1. near-interface V_Si for SiO2 on polar-face 4H-SiC (model 3), 5.8 Å inside 4H-SiC from interface 1, where its Si face (0001) meets SiO2, site bonded to 4 C: hybrid DFT (HSE06) (remark: one site in one model; this method missed its lab check) isotropic hyperfine constant a_iso for C-13 on the atom carrying the most spin, charge state -2 65.3 MHz